Simulation summary

## Mg5ZrAu4 (P4/mmm)
DFT-r2SCAN results
remark: metallic, and in good metals electrons carry most of the heat
B/G ratio: 2.30
longitudinal sound velocity: 3.87 km/s
vt: 2.03 km/s
Debye sound velocity vD: 2.27 km/s
ΘD: 256 K
minimum lattice thermal conductivity κ_min: 0.63 W/m-K

## Na2SrF4 (I4_1/amd)
DFT-r2SCAN results
Na–F nearest-neighbor distance: 2.27 Å
Sr–F nearest-neighbor distance: 2.41 Å

## K2YIO6 (Fm-3m)
DFT-HSE06 results
calculated minimum direct band gap: 4.28 eV
calculated fundamental gap including spin–orbit effects: 4.25 eV
calculated SOC-corrected minimum direct gap: 4.29 eV

## Pt12Si5 (I4/m)
DFT-r2SCAN results
calculated band gap: 0.0 eV

## Sr2Pt3AgIn4 (P-4m2)
DFT-r2SCAN results
mean Sr Bader volume: 19.9 Å3
mean Pt Bader volume: 29.9 Å3
mean Ag Bader volume: 23.2 Å3
mean In Bader volume: 21.4 Å3

## RaPbF4 (P4/nmm)
r2SCAN+rVV10 results
calculated SOC-corrected minimum direct gap: 4.33 eV

## Sr2TlSi2 (Cmmm)
DFT-r2SCAN results
real part ε1 of the complex permittivity for 633 nm light: -0.32
ε″(633 nm): 11

## TaMoS4 (Pm)
DFT-HSE06 results
calculated minimum direct band gap: 0.74 eV

## Li2RaGeS4 (I-42m)
DFT-HSE06 results
calculated minimum direct band gap: 3.36 eV
calculated fundamental gap including spin–orbit effects: 3.36 eV
calculated SOC-corrected minimum direct gap: 3.36 eV

## MnGa2I2Cl6 (C2/m)
r2SCAN+U+rVV10 shifted to the HSE06 gap results
direct absorption edge (α = 1 μm⁻¹): 4.04 eV
calculated onset energy in excess of the band gap Eg: 0.20 eV
direct absorption edge (α = 10 μm⁻¹): 4.90 eV
direct contribution to the absorption coefficient at 589 nm: 0.00 per μm
ideal solar conversion efficiency of a 0.5 micron thick PV cell without phonon-assisted absorption: 0.0 %

## HgI2Cl8 (C2/c)
r2SCAN+rVV10 results
cell volume per atom: 30 Å3/atom

## Y3In4Ge (I4/mcm)
DFT-r2SCAN results
unscreened Drude plasma energy: 2.77 eV
lowest of the three principal unscreened plasma energies: 2.59 eV
energy of the lowest plasmon mode: 12.90 eV
plasmonic figure of merit −ε′/ε″ at 633 nm: 0.15
total solar absorptance of an opaque surface: 39 %
T_lum (film thickness 10 nm): 26 %

## YMnNi2 (R-3m)
DFT-r2SCAN results
4d-projected local density of states at the Fermi level per eV per yttrium atom: 0.49
3d-projected local density of states at the Fermi level per eV per manganese atom: 0.35
3d-projected local density of states at the Fermi level per eV per nickel atom: 0.32

## Y5Cu4Zn (P4/mmm)
DFT-r2SCAN results
reflectivity for light of wavelength 450 nm: 37 %
reflectivity for light of wavelength 550 nm: 40 %
reflectivity for light of wavelength 633 nm: 44 %
reflectivity for light of wavelength 650 nm: 46 %

## Ba3Au2Sb2 (C2/m)
r2SCAN+rVV10 results
calculated fundamental gap including spin–orbit effects: 0.00 eV

## AlS (R-3m)
r2SCAN+rVV10 results
conduction-band density-of-states effective mass: 1.1 m0
Nc at 300 K: 2.7e+19 cm^-3
CB1–CB2 separation: 1.33 eV
hole effective mass: 0.74 m0
density of states effective mass of holes: 3.0 m0
effective valence band density of states (300 K): 1.3e+20 cm^-3